Simulation summary

FrLiMgS2 in I-4m2 by r2SCAN+rVV10 => calculated direct gap E_g^dir 3.88 eV, calculated band gap with SOC 3.75 eV, calculated minimum direct band gap with spin-orbit coupling 3.80 eV
Ba3 Ga2 O6 in I4/mmm, #139 by GW (G0W0@r2SCAN) => calculated direct gap E_g^dir 3.28 eV, QP renormalization factor Z_VBM 0.75, quasi-particle pole strength at the conduction band bottom 0.82, calculated band gap with SOC 2.66 eV, calculated minimum direct band gap with spin-orbit coupling 3.25 eV
strontium zirconium trioxide in Cmcm, #63 by GW (G0W0@r2SCAN) => calculated direct gap E_g^dir 5.70 eV, QP renormalization factor Z_VBM 0.77, quasi-particle pole strength at the conduction band bottom 0.82, calculated band gap with SOC 5.69 eV, calculated minimum direct band gap with spin-orbit coupling 5.69 eV
N2 W1 Zn1 in P6_3mc, #186 by GW (G0W0@HSE06) => calculated direct gap E_g^dir 2.00 eV, QP renormalization factor Z_VBM 0.80, quasi-particle pole strength at the conduction band bottom 0.81
YInTe2 in Amm2 by DFT-HSE06 => calculated direct gap E_g^dir 0.41 eV, calculated band gap with SOC 0.24 eV, calculated minimum direct band gap with spin-orbit coupling 0.27 eV
Ba2 Cu3 La1 O6 in P4/mmm, #123 by r2SCAN+U => calculated direct gap E_g^dir 1.24 eV
Cd2 Cu1 F9 Rb3 in C2/m, #12 by DFT-HSE06 => calculated direct gap E_g^dir 4.05 eV
HfP2O6F2 in P-3m1 by DFT-HSE06 => calculated direct gap E_g^dir 6.71 eV, calculated band gap with SOC 6.69 eV, calculated minimum direct band gap with spin-orbit coupling 6.69 eV
Li5BrO6 in C2/m by DFT-HSE06 => calculated direct gap E_g^dir 3.68 eV, calculated band gap with SOC 3.39 eV
Ce1 In1 Te2 in R-3m, #166 by DFT-HSE06 => calculated direct gap E_g^dir 0.61 eV
Cd(H2PO4)2·2H2O in P2_1/c, #14 by DFT-HSE06 => calculated direct gap E_g^dir 6.42 eV, calculated band gap with SOC 6.42 eV
C14H13AgN2O10 in P-1, #2 by DFT-HSE06 => calculated direct gap E_g^dir 3.56 eV, calculated band gap with SOC 3.53 eV